First-principles data

At the PBE level, ordered Ba$_{0.5}$Sr$_{0.5}$TiO$_3$ in Pmm2, orthorhombic shows an E$_f$ of -3.13 eV per atom.

At the BLYP level, Mg14AlSb in P-6m2 (-2.4% biaxial strain in the (10-10) plane) (remark: doubtful) shows a density of states within about 0.4 eV of the Fermi energy of 0.376 states/eV per atom and a total energy per atom referenced to zero strain of 4.700 meV per atom.

At the PBEsol level, CsCrI$_3$ in P6$_3$/mmc, hexagonal shows a calculated band gap E$_g$ of 0.00 eV.

According to WC, Hf$_3$CN$_2$ in Cmcm, orthorhombic (remark: doubtful: it includes the strain energy of another functional's geometry) has an E − E(I4/mmm ordering) of -4.841 meV per atom.

According to GLLB-SC, Cs$_2$TeSe$_2$ in Cmc2$_1$, orthorhombic (+1.6% strain along [010], no Poisson relaxation) (remark: doubtful) has a hole effective mass (harmonic mean over directions) of 2.325 m0.

At the PW91 level, ScCoO$_3$ in P4mm, tetragonal (pressurized to 3 GPa) shows a density of states within about 0.2 eV of the Fermi energy of 0.482 states/eV per atom, a near-E$_F$ spin polarization of -51.01 % and a largest single-site spin moment (m$_{max}$) of 1.544 Bohr magnetons.

At the PBEsol level, InMnO$_3$ in P6$_3$/mmc, hexagonal (FM ordering) shows an E$_f$ of -1.65 eV per atom.

According to revPBE, RuCo in P3m1, trigonal (-2% (0001) biaxial strain) has a net magnetic moment μ of 0.53 μB/atom.